Calculated properties

[r2SCAN+rVV10] CH6N2OS (P21/c): formation energy = -0.48 eV per atom
[r2SCAN+rVV10] C7H7FN2S (P21/c): volume = 10.2 Å³ per atom
[r²SCAN] Ta6Cr7 (R-3m): permittivity at 633 nm (ε1) = 8.5, permittivity at 633 nm (ε2) = 41
[r²SCAN] Cu8Zn2Ga (C2/m): states at the Fermi level = 0.27 per eV per atom